| Compound | Functional | Remark | DC dielectric constant |
|---|---|---|---|
| a-La0.36Hf0.34Mg0.3O1.52 | r2SCAN meta-GGA | a learned potential made the glass | 19.9 |
| a-Hf0.52Ba0.32Al0.16O1.6 | r2SCAN meta-GGA | a learned potential made the glass | 13.9 |
| a-Ti0.59La0.36Ta0.05O1.845 | r2SCAN meta-GGA | a learned potential made the glass | 25.0 |
| amorphous Al44Hf40La16 oxynitride with 9% N | r2SCAN meta-GGA | a learned potential made the glass | 15.8 |
| a-Sn0.36In0.28Zn0.18Zr0.18O1.68 | r2SCAN meta-GGA | a learned potential made the glass | 15.2 |
| a-LaSiHfOxNy (La:Si:Hf = 68:17:15, O:N = 91:9) | r2SCAN meta-GGA | a learned potential made the glass | 21.0 |
| amorphous Ta44Al36Hf13Si7 oxide | r2SCAN meta-GGA | a learned potential made the glass | 11.9 |
| amorphous Si95Ti5 oxide | r2SCAN meta-GGA | a learned potential made the glass | 3.98 |
| a-SiCaOxNy (Si:Ca = 66:34, O:N = 81:19) | r2SCAN meta-GGA | a learned potential made the glass | 8.47 |
| a-Hf0.53La0.38Zr0.09O1.81 | r2SCAN meta-GGA | a learned potential made the glass | 21.7 |
| a-Si-N-H (36 at.% N and 26 at.% H, balance Si, ρ = 2.553 g/cm³) | r2SCAN meta-GGA | a learned potential made the glass | 7.91 |
| amorphous In35Sn29Zn21Ge15 oxide | r2SCAN meta-GGA | a learned potential made the glass | 15.2 |
| zirconium silicon hafnium oxide glass (Si/(Zr+Si+Hf) = 0.29, Hf/(Zr+Si+Hf) = 0.27) | r2SCAN meta-GGA | a learned potential made the glass | 15.0 |
| a-Ge0.37S0.63 | r2SCAN meta-GGA | a learned potential made the glass | 8.03 |
| amorphous Zr64Lu18Y11Al7 oxynitride with 32% N | r2SCAN meta-GGA | a learned potential made the glass | 23.5 |
| a-Hf0.76Nb0.24O2.12 | r2SCAN meta-GGA | a learned potential made the glass | 18.7 |
| a-In0.58Ga0.3Sn0.12O1.56 | r2SCAN meta-GGA | a learned potential made the glass | 14.6 |
| a-AlSiZrOxNy (Al:Si:Zr = 56:29:15, O:N = 67:33) | r2SCAN meta-GGA | a learned potential made the glass | 10.3 |
| amorphous Si65Zr25Ca10 oxynitride with 44% N | r2SCAN meta-GGA | a learned potential made the glass | 12.0 |
| a-Al0.32In0.27Zn0.26Sn0.15O1.445 | r2SCAN meta-GGA | a learned potential made the glass | 13.2 |
| a-Zn0.29Hf0.27In0.24Ga0.2O1.49 | r2SCAN meta-GGA | a learned potential made the glass | 15.1 |
| a-SiAlOxNy (Si:Al = 57:43, O:N = 48:52) | r2SCAN meta-GGA | a learned potential made the glass | 8.39 |
| a-Ti0.58Ta0.42O2.21 | r2SCAN meta-GGA | a learned potential made the glass | 24.2 |
| a-Hf0.52Zr0.31Ta0.17O2.085 | r2SCAN meta-GGA | a learned potential made the glass | 20.7 |